Relaxed structures from a DFT study of interstitial F at the In core of the 90° Shockley partial in InP (F-43m)

They can include metastable forms and reference structures, such as a clean host or a free molecule. Learned potentials proposed many of the starting structures, and made any amorphous part.

The defect in the dipole's cell (FIn288P288, charge -3), relaxed in r2SCAN:
577
Lattice="20.4103 -20.5032 0.021 22.9027 20.5032 -0.0398 0 0 16.707" pbc="T T T"
In 25.883 -13.17 0.014
P 18.672 -10.675 0.006
P 25.873 -10.631 0.019
In 21.087 -9.818 0.016
In 28.281 -9.787 0.018
P 21.135 -7.263 0.028
P 28.31 -7.247 0.039
In 16.332 -6.405 0.01
In 23.548 -6.389 0.036
P 16.483 -3.849 0.016
In 18.938 -2.994 0.035
P 19.363 -0.461 0.042
In 21.779 0.435 0.049
In 28.838 0.364 0.026
In 8.196 0.477 0.013
P 29.32 2.947 0.05
P 22.075 2.986 0.037
P 15.004 3.112 0.019
In 31.808 3.715 0.035
In 24.508 3.847 0.047
In 17.389 3.902 0.034
P 31.863 6.328 -0.007
P 17.442 6.44 0.024
P 24.601 6.415 0.021
In 12.661 7.279 0.002
In 19.836 7.284 0.017
In 27.027 7.258 0.022
P 12.641 9.81 0.01
P 19.841 9.832 -0.002
P 27.049 9.829 -0.008
In 15.051 10.61 0.016
In 22.236 10.697 -0.011
In 29.471 10.672 -0.012
P 15.023 13.138 0.024
In 30.714 -6.392 0.053
P 30.77 -3.855 0.065
P 23.683 -3.841 0.053
In 26.103 -2.96 0.06
P 3.519 -0.444 0.063
P 26.383 -0.422 0.099
In 33.181 -3.095 0.156
In 14.542 0.604 0.243
P 33.961 -0.627 0.584
In 12.063 0.598 1.539
P 35.979 -0.656 1.597
In 12.668 -6.316 2.035
P 12.754 -3.733 1.951
In 36.525 -3.152 2
In 40.874 0.452 2.003
In 35.505 3.715 2.014
P 35.5 6.323 2.034
P 20.852 16.639 2.014
In 23.228 17.512 2.018
P 22.866 20.06 2.02
P 17.619 -17.502 2.052
In 20.018 -16.639 2.074
P 19.909 -14.085 2.084
P 27.079 -14.04 2.081
In 15.012 -13.272 2.076
In 22.311 -13.224 2.096
P 15.031 -10.688 2.085
P 22.291 -10.671 2.101
P 29.444 -10.66 2.106
In 31.853 -9.86 2.119
In 10.205 -9.78 2.095
In 17.456 -9.827 2.097
In 24.691 -9.788 2.113
P 17.514 -7.26 2.114
P 31.831 -7.338 2.136
P 10.225 -7.182 2.088
P 24.737 -7.243 2.12
In 19.946 -6.406 2.121
In 27.145 -6.367 2.127
P 5.227 -3.81 2.083
P 20.093 -3.85 2.141
P 27.27 -3.825 2.142
In 22.529 -2.968 2.146
In 7.644 -2.907 2.123
In 15.284 -2.938 2.082
P 15.894 -0.448 2.148
P 30.001 -0.408 2.149
In 4.79 0.446 2.11
In 18.272 0.42 2.144
P 33.022 2.906 2.146
P 4.387 2.989 2.059
P 11.424 3.042 2.054
P 18.51 2.975 2.117
P 25.694 3 2.143
In 20.91 3.849 2.127
In 6.741 3.924 2.051
In 13.79 3.955 2.082
P 21.006 6.409 2.105
P 28.23 6.399 2.113
P 13.839 6.483 2.108
In 30.674 7.208 2.1
In 9.061 7.313 2.059
In 16.251 7.263 2.113
In 23.412 7.277 2.105
P 16.247 9.799 2.111
P 23.436 9.841 2.08
P 30.701 9.808 2.073
In 18.636 10.661 2.088
In 25.847 10.699 2.077
P 18.589 13.207 2.061
P 25.811 13.265 2.052
In 20.968 14.086 2.05
In 28.226 14.126 2.056
In 34.24 -6.585 2.152
P 34.216 -4.081 2.227
In 29.691 -2.948 2.177
P 7.254 -0.359 2.217
P 22.869 -0.425 2.174
In 25.311 0.45 2.205
In 28.171 3.814 2.154
In 32.475 0.383 2.373
In 37.036 0.395 3.849
P 12.324 -0.431 3.902
P 39.565 -0.434 3.981
P 37.707 -3.906 4.123
In 11.635 -2.896 4.103
P 3.548 -0.441 4.145
In 1.141 0.444 4.122
P 14.922 2.97 4.15
P 36.821 2.952 4.079
P 7.873 3.113 4.148
In 39.247 3.821 4.087
In 10.26 3.962 4.144
P 10.253 6.496 4.145
In 34.291 7.217 4.134
P 22.176 13.233 4.139
P 29.505 13.311 4.136
In 17.385 14.05 4.146
In 24.573 14.093 4.137
P 24.446 16.65 4.111
In 19.63 17.534 4.076
P 21.226 -17.509 4.158
In 23.618 -16.643 4.173
P 16.263 -14.112 4.157
P 23.508 -14.091 4.181
In 18.677 -13.248 4.169
In 25.898 -13.217 4.187
P 11.413 -10.686 4.176
P 18.675 -10.686 4.179
P 25.863 -10.672 4.198
In 13.823 -9.78 4.165
In 21.089 -9.822 4.19
In 28.26 -9.819 4.201
P 21.15 -7.267 4.2
P 28.263 -7.29 4.218
P 13.854 -7.191 4.157
In 30.662 -6.462 4.225
In 16.305 -6.375 4.197
In 23.563 -6.382 4.21
In 9.023 -6.245 4.178
P 16.419 -3.811 4.217
P 23.714 -3.835 4.222
P 9.058 -3.631 4.183
In 3.938 -2.987 4.159
In 18.892 -2.977 4.22
In 26.14 -2.95 4.242
In 14.722 0.399 4.231
P 22.077 2.988 4.217
In 17.319 3.822 4.195
In 24.507 3.863 4.223
P 31.875 6.328 4.205
P 17.413 6.376 4.195
P 24.608 6.431 4.195
In 19.81 7.244 4.192
In 12.653 7.308 4.196
In 27.035 7.284 4.19
P 12.639 9.836 4.197
P 19.83 9.799 4.171
P 27.073 9.86 4.164
In 15.054 10.617 4.207
In 22.224 10.674 4.168
In 29.5 10.72 4.152
P 15.028 13.142 4.224
P 30.702 -3.958 4.263
In 33.084 -3.076 4.277
P 19.299 -0.441 4.29
P 26.529 -0.418 4.255
In 21.719 0.439 4.263
P 29.36 2.946 4.254
In 31.849 3.717 4.279
In 29.042 0.353 4.384
In 8.368 0.596 4.363
P 32.589 -0.674 4.608
In 10.839 0.594 5.68
P 36.281 -0.495 6.061
In 40.786 0.427 6.082
P 22.829 20.073 6.138
P 17.585 -17.517 6.218
In 19.993 -16.656 6.237
In 15.047 -13.239 6.247
P 15.045 -10.664 6.249
P 5.201 -3.849 6.236
In 36.518 -3.038 6.205
In 7.604 -2.923 6.244
P 4.377 2.995 6.248
P 11.429 3.042 6.197
In 35.589 3.799 6.223
In 13.823 3.866 6.25
P 35.542 6.381 6.221
In 9.064 7.308 6.245
P 30.695 9.832 6.245
P 18.593 13.192 6.224
P 25.799 13.245 6.226
In 20.964 14.095 6.218
In 28.213 14.095 6.219
P 20.839 16.652 6.17
In 23.216 17.524 6.187
P 19.896 -14.097 6.258
P 27.08 -14.048 6.286
In 22.301 -13.234 6.267
P 22.283 -10.678 6.28
P 29.451 -10.659 6.289
In 10.207 -9.781 6.261
In 17.47 -9.821 6.266
In 24.683 -9.795 6.282
In 31.855 -9.837 6.308
P 17.527 -7.26 6.269
P 31.84 -7.311 6.317
P 10.224 -7.185 6.262
P 24.728 -7.249 6.302
In 34.239 -6.509 6.324
In 19.956 -6.406 6.285
In 27.137 -6.379 6.312
In 12.662 -6.31 6.268
P 20.105 -3.854 6.291
P 27.26 -3.842 6.337
P 12.73 -3.722 6.285
In 22.541 -2.975 6.306
In 15.24 -2.923 6.327
In 29.649 -2.884 6.331
P 6.986 -0.431 6.277
P 22.919 -0.437 6.31
In 4.621 0.44 6.264
In 25.345 0.443 6.317
P 18.482 2.969 6.292
P 25.69 3 6.308
In 20.895 3.838 6.298
In 28.152 3.839 6.318
In 6.745 3.911 6.255
P 13.831 6.417 6.264
P 20.998 6.4 6.284
P 28.224 6.417 6.28
In 16.236 7.234 6.282
In 30.66 7.245 6.27
In 23.407 7.265 6.283
P 16.249 9.772 6.284
P 23.431 9.829 6.258
In 18.635 10.646 6.255
In 25.842 10.682 6.252
P 34.209 -3.99 6.36
In 18.099 0.428 6.368
P 33.195 2.878 6.355
P 15.638 -0.386 6.457
P 30.211 -0.44 6.466
In 33.874 0.345 6.464
P 10.569 -0.424 8.07
In 37.401 0.409 8.118
P 39.792 -0.452 8.249
P 21.201 -17.512 8.33
In 23.59 -16.639 8.342
P 16.274 -14.089 8.34
In 18.687 -13.236 8.35
In 13.828 -9.812 8.344
P 13.887 -7.234 8.332
P 37.728 -3.945 8.269
P 8.844 -3.817 8.346
In 3.95 -2.996 8.327
In 11.26 -2.903 8.269
P 3.47 -0.46 8.335
In 1.058 0.434 8.298
In 8.178 0.437 8.333
P 36.873 2.938 8.293
P 7.929 3.002 8.323
In 10.29 3.917 8.285
In 39.269 3.85 8.285
P 31.863 6.329 8.347
P 10.251 6.455 8.325
In 34.279 7.223 8.311
In 12.655 7.271 8.349
P 27.048 9.826 8.345
In 22.232 10.692 8.342
In 29.47 10.669 8.34
P 22.176 13.249 8.312
P 29.435 13.24 8.318
In 17.393 14.019 8.31
In 24.575 14.099 8.31
P 24.447 16.656 8.28
In 19.653 17.495 8.272
P 23.503 -14.084 8.357
In 25.885 -13.176 8.354
P 11.406 -10.681 8.354
P 18.672 -10.675 8.36
P 25.874 -10.636 8.372
In 21.087 -9.818 8.369
In 28.281 -9.791 8.379
P 21.135 -7.263 8.382
P 28.31 -7.25 8.397
In 8.944 -6.379 8.351
In 16.332 -6.405 8.363
In 23.548 -6.388 8.39
In 30.713 -6.393 8.408
P 16.482 -3.851 8.367
P 30.77 -3.855 8.419
P 23.683 -3.841 8.407
In 18.937 -2.994 8.388
In 26.103 -2.96 8.414
P 19.369 -0.462 8.38
In 21.783 0.434 8.396
In 28.838 0.364 8.38
P 29.32 2.947 8.404
P 22.075 2.986 8.388
P 15.001 3.101 8.36
In 31.808 3.715 8.389
In 24.508 3.846 8.399
In 17.383 3.897 8.38
P 17.439 6.436 8.377
P 24.601 6.413 8.373
In 19.833 7.28 8.369
In 27.027 7.256 8.375
P 12.639 9.805 8.363
P 19.838 9.829 8.352
In 15.048 10.607 8.367
P 15.022 13.136 8.377
In 33.182 -3.095 8.511
P 26.383 -0.422 8.452
In 14.541 0.591 8.584
P 33.962 -0.627 8.94
In 12.062 0.602 9.863
P 35.98 -0.657 9.953
P 12.742 -3.711 10.293
P 17.616 -17.505 10.405
In 20.014 -16.64 10.424
P 19.908 -14.086 10.437
P 27.073 -14.042 10.432
In 15.012 -13.272 10.43
In 22.309 -13.224 10.445
P 15.032 -10.687 10.438
In 10.206 -9.779 10.448
P 10.226 -7.181 10.439
In 12.664 -6.3 10.385
P 5.202 -3.834 10.435
In 36.525 -3.154 10.353
In 15.281 -2.941 10.432
P 7.078 -0.433 10.444
In 4.645 0.43 10.391
In 40.874 0.449 10.358
P 4.369 2.987 10.407
P 11.44 3.042 10.366
In 35.506 3.715 10.368
In 6.722 3.927 10.361
In 13.806 3.953 10.424
P 35.5 6.323 10.388
In 9.066 7.288 10.415
P 23.432 9.837 10.433
P 30.701 9.809 10.426
In 18.634 10.66 10.441
In 25.843 10.69 10.43
P 18.587 13.206 10.414
P 25.799 13.254 10.404
In 20.966 14.085 10.404
In 28.213 14.106 10.407
P 20.849 16.638 10.368
In 23.225 17.51 10.37
P 22.867 20.06 10.371
P 22.29 -10.671 10.455
P 29.445 -10.68 10.463
In 31.85 -9.867 10.471
In 17.457 -9.827 10.451
In 24.69 -9.789 10.464
P 17.514 -7.26 10.468
P 31.83 -7.344 10.49
P 24.737 -7.243 10.474
In 34.238 -6.589 10.505
In 19.945 -6.405 10.474
In 27.145 -6.367 10.482
P 20.093 -3.848 10.494
P 27.27 -3.825 10.497
In 7.625 -2.964 10.469
In 22.529 -2.967 10.499
In 29.691 -2.948 10.531
P 15.93 -0.458 10.469
P 22.867 -0.424 10.526
P 30.001 -0.408 10.503
In 18.299 0.423 10.488
P 33.023 2.906 10.5
P 18.511 2.978 10.466
P 25.693 3 10.496
In 20.912 3.85 10.479
In 28.171 3.814 10.508
P 21.006 6.408 10.458
P 28.23 6.4 10.467
P 13.837 6.48 10.458
In 30.675 7.209 10.454
In 16.25 7.262 10.465
In 23.412 7.274 10.458
P 16.245 9.798 10.464
P 34.217 -4.084 10.58
In 25.309 0.451 10.558
In 32.474 0.382 10.728
In 37.042 0.394 12.205
P 12.42 -0.437 12.259
P 39.573 -0.434 12.342
P 36.822 2.952 12.433
In 39.249 3.82 12.442
In 19.63 17.532 12.432
P 21.218 -17.513 12.512
In 23.605 -16.642 12.524
P 16.264 -14.113 12.511
P 23.502 -14.091 12.534
In 18.678 -13.249 12.523
In 25.89 -13.215 12.535
P 11.414 -10.685 12.529
P 18.675 -10.687 12.533
P 25.861 -10.671 12.55
In 13.823 -9.778 12.516
In 21.089 -9.822 12.543
P 13.853 -7.186 12.505
In 9.023 -6.251 12.528
P 37.707 -3.909 12.478
P 9.063 -3.631 12.527
In 3.932 -2.993 12.515
In 11.643 -2.885 12.459
P 3.537 -0.442 12.513
In 1.127 0.439 12.486
P 14.932 2.977 12.503
P 7.858 3.175 12.506
In 17.331 3.829 12.548
In 10.301 3.885 12.462
P 10.247 6.434 12.503
P 17.416 6.382 12.548
P 24.609 6.432 12.549
In 19.814 7.247 12.545
In 34.291 7.218 12.488
In 12.64 7.29 12.543
In 27.036 7.283 12.544
P 12.632 9.821 12.549
P 19.831 9.801 12.524
P 27.073 9.86 12.518
In 22.225 10.675 12.521
In 29.5 10.719 12.506
P 22.174 13.232 12.493
P 29.503 13.311 12.489
In 17.382 14.047 12.499
In 24.571 14.091 12.491
P 24.44 16.649 12.465
In 28.262 -9.825 12.552
P 21.149 -7.266 12.554
P 28.264 -7.294 12.571
In 30.661 -6.465 12.578
In 16.305 -6.373 12.551
In 23.562 -6.382 12.563
P 30.703 -3.96 12.617
P 16.419 -3.808 12.57
P 23.713 -3.834 12.575
In 33.085 -3.078 12.63
In 18.893 -2.974 12.573
In 26.138 -2.948 12.595
P 19.302 -0.438 12.646
P 26.525 -0.416 12.609
In 14.814 0.402 12.556
In 21.723 0.44 12.618
In 7.709 0.683 12.593
P 29.36 2.947 12.607
P 22.077 2.989 12.571
In 31.849 3.718 12.633
In 24.507 3.864 12.577
P 31.875 6.329 12.559
In 15.047 10.609 12.559
P 15.025 13.135 12.577
In 29.039 0.354 12.737
P 32.588 -0.677 12.962
F 9.672 0.187 13.036
In 11.368 0.577 14.3
P 36.281 -0.496 14.414
In 40.796 0.427 14.446
P 20.841 16.655 14.525
In 23.219 17.526 14.546
P 22.845 20.076 14.518
P 17.587 -17.517 14.574
In 19.995 -16.657 14.596
P 19.897 -14.098 14.614
P 27.073 -14.028 14.642
In 15.047 -13.239 14.6
In 22.3 -13.234 14.624
P 15.045 -10.664 14.599
P 22.283 -10.679 14.634
P 29.453 -10.67 14.639
In 10.207 -9.78 14.615
In 17.47 -9.82 14.619
In 24.682 -9.794 14.635
P 17.527 -7.259 14.622
P 10.223 -7.182 14.616
In 19.956 -6.405 14.639
In 12.665 -6.317 14.619
P 20.105 -3.853 14.644
P 5.207 -3.842 14.592
P 12.738 -3.725 14.636
In 36.518 -3.039 14.559
In 7.623 -2.946 14.586
P 4.369 2.996 14.602
P 18.484 2.974 14.649
P 11.445 3.083 14.58
In 35.59 3.8 14.576
In 6.721 3.942 14.641
In 13.86 3.891 14.609
P 13.835 6.432 14.618
P 21 6.402 14.637
P 28.224 6.418 14.635
P 35.543 6.381 14.574
In 16.244 7.241 14.635
In 30.66 7.246 14.624
In 9.069 7.295 14.594
In 23.409 7.268 14.636
P 16.25 9.778 14.638
P 23.432 9.831 14.611
P 30.695 9.834 14.6
In 18.637 10.649 14.609
In 25.844 10.684 14.605
P 18.595 13.195 14.578
P 25.801 13.248 14.579
In 20.966 14.097 14.573
In 28.214 14.099 14.573
In 31.855 -9.84 14.66
P 31.84 -7.314 14.669
P 24.728 -7.249 14.654
In 34.238 -6.511 14.677
In 27.136 -6.377 14.662
P 34.209 -3.992 14.714
P 27.259 -3.841 14.688
In 22.54 -2.975 14.66
In 15.249 -2.917 14.681
In 29.649 -2.884 14.684
P 6.958 -0.444 14.702
P 22.916 -0.436 14.669
In 4.571 0.437 14.661
In 18.112 0.432 14.731
In 25.343 0.444 14.673
P 33.195 2.878 14.708
P 25.689 3.001 14.663
In 20.898 3.84 14.653
In 28.152 3.839 14.673
P 15.649 -0.378 14.818
P 30.21 -0.44 14.818
In 33.874 0.346 14.816
P 10.571 -0.466 16.472
In 37.401 0.41 16.47
P 37.729 -3.944 16.623
In 11.28 -2.956 16.637
P 39.79 -0.452 16.605
P 36.874 2.94 16.647
In 39.27 3.851 16.64
P 24.458 16.664 16.635
In 19.654 17.495 16.627
P 21.208 -17.512 16.687
In 23.596 -16.64 16.71
P 16.274 -14.088 16.693
P 23.505 -14.085 16.713
In 18.687 -13.236 16.705
P 11.406 -10.68 16.707
In 13.83 -9.816 16.696
P 13.889 -7.239 16.683
In 8.945 -6.378 16.708
P 8.848 -3.812 16.706
In 3.962 -2.984 16.691
In 1.091 0.436 16.678
P 7.932 3.029 16.683
In 10.296 3.934 16.692
P 10.256 6.466 16.683
In 34.278 7.223 16.664
P 29.436 13.245 16.672
P 22.182 13.254 16.666
In 17.394 14.021 16.665
In 24.582 14.106 16.666
